First-principles data

O-vacancy defect near the interface of an amorphous Al2O3 film on amorphous SiO2, interface 1, depth 2.6 Å into a-Al2O3, 3 aluminum neighbors by r2SCAN (remark: one site in one model; a nearby site is lower; a lower state of another sort isn't counted; not converged with the cell's size; a lower structure may be missing; the same calculation in HSE06 missed its lab check) → (+2/+1) charge transition level above the VBM of amorphous Al2O3 1.91 eV